Computed values

formula; space group; method; energy of formation [eV/atom]
Cu₃IrGa₈; Pm-3m, cubic; PET-OMat-S (machine-learned potential); -0.17